* GaAlAs₂:C (P-4m2, [C] = 6.8×10²⁰ cm⁻³, 3.12% of As sites), long-range-ordered alloy, regularly spaced neutral dopants, constrained to the pristine r2SCAN cell, no SO coupling: HSE06 on r²SCAN geometries (remark: this method missed its lab check) Drude optical mass parallel to c for the rigid valence bands of the undoped host with the same number of holes 0.467 m_0, optical mass m*_opt normal to c (undoped host, rigid bands, same hole concentration) 0.471 m_0
* cerium-doped Zn₂SnO₄ (P₄₁₂₂) with Ce substituting on 3.12% of Zn sites (7.7×10²⁰ cm⁻³), ordered array of neutral impurities, 4 nearest-neighbor O, pure host's r2SCAN lattice, spin-orbit coupling neglected: TASK on r²SCAN geometries (remark: the same calculation in HSE06 missed its lab check; the relaxation didn't fully converge) conductivity effective mass along c (pristine host, rigid-band model, same electron density) 0.421 m_0, free-carrier optical mass for light polarized perpendicular to c (rigid-band host, equal electron concentration) 0.414 m_0
* rutile GeO₂:Cl (P42/mnm) with Cl_O on 3.12% of O sites, 2.2×10²¹ cm⁻³, periodic charge-neutral doping, pristine r2SCAN lattice constants, SOC not included: r2SCAN meta-GGA (remark: the same calculation in HSE06 missed its lab check) conductivity effective mass along c (pristine host, rigid-band model, same electron density) 0.492 m_0, free-carrier optical mass for light polarized perpendicular to c (rigid-band host, equal electron concentration) 0.597 m_0